First-principles data

Task: estimate the HSE06 hybrid DFT result for a (100)-oriented film of Pt5Ti (ca. 10 Å thick, outermost platinum exchanged for iridium).
Answer: calculated band gap E_g 0.0 eV

Task: estimate the HSE06+D3(BJ) result for a two-dimensional crystal of MoTaS2Se2 (space group Pmc21, No. 26) (1L).
Answer: calculated band gap E_g 0.0 eV

Q: What does r2SCAN+D3(BJ) give for a two-dimensional crystal of TiHf3Se8 (space group R-3m, No. 166) (1L)?
A: The calculated band gap E_g is 0.5 eV.

Q: What does HSE06 hybrid DFT give for a (010) slab of Ni2Ti4P3 (space group Amm2, No. 38) (d_slab = 10.7 Å)?
A: The calculated band gap E_g is 0.0 eV.

Q: What does HSE06 hybrid DFT give for the (001) surface of HfNb2Mo8 (space group C2/m) (20.6 Å film)?
A: The calculated band gap E_g is 0.0 eV.

Q: What does HISS give for a (010) slab of V3C (space group Pnma, No. 62) (d_slab = 9.8 Å)?
A: The calculated band gap E_g is 0.0 eV.

Q: What does WC give for a (010) slab of CsAsH2 (space group Cm, No. 8) (d_slab = 14.8 Å)?
A: The calculated band gap E_g is 1.9 eV.

Q: What does DFT (PBEsol) give for a (11-20) slab of Ni3Pd (space group R-3m, No. 166) (d_slab = 5.1 Å)?
A: The calculated band gap E_g is 0.0 eV.

Q: What does rVV10 give for Sn2WMo2S10 (space group Cm)?
A: The calculated band gap E_g is 0.4 eV.

Task: estimate the HSE06 hybrid DFT result for a (100) slab of V5Si (space group Cmmm, No. 65) (d_slab = 4.1 Å).
Answer: calculated band gap E_g 0.0 eV

Q: What does MS-PBEl give for a two-dimensional crystal of La2SeF2Cl2 (space group R-3m, No. 166) (2-layer)?
A: The calculated band gap E_g is 3.1 eV.

Task: estimate the HISS+SOC result for a (10-10) slab of Bi2Hg (space group P-3m1, No. 164) (d_slab = 3.9 Å).
Answer: calculated band gap E_g 0.0 eV

Q: What does HISS give for Pb4GeTe5 (space group I4, No. 79)?
A: The calculated band gap E_g is 1.4 eV.

Task: estimate the HSE06 hybrid DFT result for CaSr2BaO4 (space group P4/mmm, No. 123).
Answer: calculated band gap E_g 3.8 eV

Task: estimate the HSE06 hybrid DFT result for a (10-10) slab of AlHf2C MAX phase (space group P63/mmc, No. 194) (d_slab = 14.0 Å).
Answer: calculated band gap E_g 0.0 eV

Task: estimate the rev-vdW-DF2 result for a (100) slab of PdLaGe2Si (space group I4mm, No. 107) (d_slab = 11.1 Å).
Answer: calculated band gap E_g 0.0 eV

Q: What does HSE06 hybrid DFT give for a (100) slab of SnCdNa2S4 (space group I-4, No. 82) (d_slab = 16.1 Å)?
A: The calculated band gap E_g is 3.0 eV.

Task: estimate the mBEEF result for Ga3YN4 (space group Pmm2, No. 25).
Answer: calculated band gap E_g 1.8 eV

Task: estimate the HSE06 hybrid DFT result for a (100) slab of Y4SiSe3 (space group I4/mmm, No. 139) (d_slab = 8.6 Å).
Answer: calculated band gap E_g 0.0 eV

Task: estimate the rev-vdW-DF2 result for Hg3As2Cl2 (space group P-1).
Answer: calculated band gap E_g 0.5 eV

Task: estimate the r2SCAN meta-GGA result for a (001)-oriented film of CaO2 (calcium peroxide) (ca. 14 Å thick, outermost calcium exchanged for strontium).
Answer: calculated band gap E_g 2.3 eV

Task: estimate the HSE06 hybrid DFT result for the (100) surface of Ti3In (space group Pmmn) (11.8 Å film).
Answer: calculated band gap E_g 0.0 eV

Task: estimate the vdW-DF3-opt1 result for hexagonal molybdenum disilicide (remark: doubtful: the gap is so narrow that the bands may be crossed or inverted).
Answer: calculated band gap E_g 0.1 eV

Q: What does r2SCAN+SOC give for BiAuPtBaSb (space group P21/m, No. 11)?
A: The calculated band gap E_g is 0.0 eV.